| Compound | System | Theory | Remark | Result |
|---|---|---|---|---|
| a-In–Ga–Zn–O with cation ratio In:Ga:Zn = 5:1:6 | O atom (neighbours Zn at 1.96 Å (which has 4 O), In at 2.13 Å (5 O), In at 2.17 Å (6 O), In at 2.22 Å (5 O)), non-defective cell, melt-quench realization 7, spectrum broadened by 1 eV, photon energies calibrated using the experimental ZnO peak | r2SCAN with a full core hole | not checked against measurements; a learned potential made the glass | peak cross-section of the O K-edge absorption (1st of 4 peaks) 1.28 Mb; peak cross-section of the O K-edge absorption (2nd of 4 peaks) 0.61 Mb; peak cross-section of the O K-edge absorption (3rd of 4 peaks) 0.57 Mb; peak cross-section of the O K-edge absorption (4th of 4 peaks) 0.42 Mb |
| In2O3 in the amorphous state | O atom (of a hydroxyl; neighbours In at 2.19 Å (which has 6 O), In at 2.32 Å (6 O), In at 2.43 Å (7 O); H at 0.976 Å; 0.98 Å from the defect) at interstitial H (charge +1; as a hydroxyl; nearest metals In at 2.4 Å, In at 2.7 Å, In at 2.7 Å, In at 2.8 Å and In at 2.8 Å), 1 eV line broadening, absolute energy scale set by the measured peak of ZnO | r2SCAN with half a core hole | not checked against measurements; a learned potential made the glass | peak cross-section of the O K-edge absorption (1st of 4 peaks) 0.86 Mb; peak cross-section of the O K-edge absorption (2nd of 4 peaks) 0.89 Mb; peak cross-section of the O K-edge absorption (3rd of 4 peaks) 0.97 Mb; peak cross-section of the O K-edge absorption (4th of 4 peaks) 0.47 Mb |
| amorphous indium-zinc oxide (1:2 In:Zn) | O atom (neighbours Zn at 1.97 Å (which has 4 O), In at 2.10 Å (6 O), In at 2.14 Å (5 O), In at 2.40 Å (6 O)), non-defective cell, melt-quench realization 1, spectrum broadened by 1 eV, photon energies calibrated using the experimental ZnO peak | r2SCAN with half a core hole | not checked against measurements; a learned potential made the glass | peak cross-section of the O K-edge absorption (1st of 4 peaks) 0.98 Mb; peak cross-section of the O K-edge absorption (2nd of 4 peaks) 0.96 Mb; peak cross-section of the O K-edge absorption (3rd of 4 peaks) 0.91 Mb; peak cross-section of the O K-edge absorption (4th of 4 peaks) 0.50 Mb |
| amorphous indium-zinc oxide (1:5 In:Zn) | O atom (neighbours Zn at 2.00 Å (which has 5 O), Zn at 2.02 Å (5 O), Zn at 2.06 Å (4 O), Zn at 2.17 Å (5 O), In at 2.17 Å (6 O)), non-defective cell, melt-quench realization 3, spectrum broadened by 1 eV, photon energies calibrated using the experimental ZnO peak | LAK with a full core hole on r2SCAN geometries | not checked against measurements; a learned potential made the glass | peak cross-section of the O K-edge absorption (1st of 2 peaks) 0.77 Mb; peak cross-section of the O K-edge absorption (2nd of 2 peaks) 0.99 Mb |
| a-In–Ga–Zn–O with cation ratio In:Ga:Zn = 4:1:1 | O atom (neighbours Ga at 1.80 Å (which has 4 O), In at 2.08 Å (5 O), In at 2.11 Å (6 O)), non-defective cell, melt-quench realization 5, spectrum broadened by 1 eV, photon energies calibrated using the experimental ZnO peak | LAK with a full core hole on r2SCAN geometries | not checked against measurements; a learned potential made the glass | peak cross-section of the O K-edge absorption (1st of 3 peaks) 1.11 Mb; peak cross-section of the O K-edge absorption (2nd of 3 peaks) 0.80 Mb; peak cross-section of the O K-edge absorption (3rd of 3 peaks) 0.50 Mb |
| amorphous indium-zinc oxide (5:1 In:Zn) | O atom (neighbours In at 2.11 Å (which has 5 O), In at 2.12 Å (5 O), In at 2.23 Å (6 O), In at 2.27 Å (6 O); 3.8 Å from the defect) at an O vacancy (charge +2; the missing O was bonded to 3 In; nearest metals In at 1.9 Å, In at 2.1 Å, In at 3.0 Å, In at 3.6 Å and In at 3.7 Å), 1 eV line broadening, absolute energy scale set by the measured peak of ZnO | r2SCAN with half a core hole | not checked against measurements; a learned potential made the glass; includes a lasting rearrangement of the glass | peak cross-section of the O K-edge absorption (1st of 3 peaks) 1.14 Mb; peak cross-section of the O K-edge absorption (2nd of 3 peaks) 0.86 Mb; peak cross-section of the O K-edge absorption (3rd of 3 peaks) 0.53 Mb |
| amorphous indium-zinc oxide (2:1 In:Zn) | O atom (neighbours In at 2.07 Å (which has 4 O), In at 2.15 Å (6 O), In at 2.24 Å (6 O), In at 2.30 Å (6 O)), non-defective cell, melt-quench realization 3, spectrum broadened by 1 eV, photon energies calibrated using the experimental ZnO peak | r2SCAN with a full core hole | not checked against measurements; a learned potential made the glass | peak cross-section of the O K-edge absorption (1st of 3 peaks) 1.31 Mb; peak cross-section of the O K-edge absorption (2nd of 3 peaks) 0.67 Mb; peak cross-section of the O K-edge absorption (3rd of 3 peaks) 0.55 Mb |
| amorphous In-Ga-Zn oxide (In:Ga:Zn = 1:1:4) | O atom (of a hydroxyl; neighbours Zn at 1.99 Å (which has 4 O), In at 2.17 Å (6 O), Ga at 2.27 Å (5 O); H at 0.982 Å; 0.98 Å from the defect) at interstitial H (charge +1; as a hydroxyl; nearest metals Zn at 2.3 Å, Ga at 2.6 Å, Ga at 2.7 Å, In at 2.9 Å and Zn at 2.9 Å), 1 eV broadening, energy scale calibrated to ZnO's measured peak | r2SCAN with half a core hole | not checked against measurements; a learned potential made the glass | peak cross-section of the O K-edge absorption (1st of 2 peaks) 0.82 Mb; peak cross-section of the O K-edge absorption (2nd of 2 peaks) 1.43 Mb |
| amorphous indium-gallium oxide (2:1 In:Ga) | O atom (neighbours In at 2.11 Å (which has 6 O), In at 2.13 Å (5 O), In at 2.23 Å (5 O), In at 2.25 Å (6 O)), non-defective cell, melt-quench realization 5, spectrum broadened by 1 eV, photon energies calibrated using the experimental ZnO peak | r2SCAN with half a core hole | not checked against measurements; a learned potential made the glass | peak cross-section of the O K-edge absorption (1st of 2 peaks) 1.19 Mb; peak cross-section of the O K-edge absorption (2nd of 2 peaks) 0.92 Mb |
| a-In–Ga–Zn–O with cation ratio In:Ga:Zn = 3:1:1 | O atom (neighbours Ga at 1.84 Å (which has 4 O), Ga at 1.86 Å (4 O), In at 2.13 Å (5 O); 2.41 Å from the defect) at an O vacancy (charge +2; the missing O was bonded to 2 In and 1 Ga; nearest metals Ga at 2.1 Å, In at 2.2 Å, In at 2.3 Å, In at 3.1 Å and Zn at 3.4 Å), 1 eV line broadening, absolute energy scale set by the measured peak of ZnO | r2SCAN with a full core hole | not checked against measurements; a learned potential made the glass | peak cross-section of the O K-edge absorption (1st of 2 peaks) 1.10 Mb; peak cross-section of the O K-edge absorption (2nd of 2 peaks) 0.75 Mb |
| low-density amorphous InGaZnO4 (4.75 g/cm³) | O atom (neighbours In at 2.08 Å (which has 4 O), In at 2.09 Å (5 O), In at 2.13 Å (3 O); 2.43 Å from the defect) at an O vacancy (charge 0; the missing O was bonded to 2 In and 1 Ga; nearest metals In at 1.5 Å, Ga at 1.7 Å, Zn at 2.5 Å, In at 2.7 Å and Ga at 3.0 Å), 1 eV line broadening, absolute energy scale set by the measured peak of ZnO | LAK with a full core hole on r2SCAN geometries | not checked against measurements; a learned potential made the glass; includes a lasting rearrangement of the glass | peak cross-section of the O K-edge absorption (1st of 4 peaks) 1.47 Mb; peak cross-section of the O K-edge absorption (2nd of 4 peaks) 0.50 Mb; peak cross-section of the O K-edge absorption (3rd of 4 peaks) 0.55 Mb; peak cross-section of the O K-edge absorption (4th of 4 peaks) 0.42 Mb |
| a-In–Ga–Zn–O with cation ratio In:Ga:Zn = 1:4:1 | O atom (of a hydroxyl; neighbours Ga at 1.89 Å (which has 4 O), In at 2.35 Å (6 O), Zn at 2.38 Å (5 O); H at 0.970 Å; 0.97 Å from the defect) at interstitial H (charge +1; as a hydroxyl; nearest metals Ga at 2.4 Å, In at 2.7 Å, Ga at 3.0 Å, Zn at 3.1 Å and Ga at 3.4 Å), 1 eV line broadening, absolute energy scale set by the measured peak of ZnO | r2SCAN with a full core hole | not checked against measurements; a learned potential made the glass | peak cross-section of the O K-edge absorption (1st of 2 peaks) 1.53 Mb; peak cross-section of the O K-edge absorption (2nd of 2 peaks) 0.79 Mb |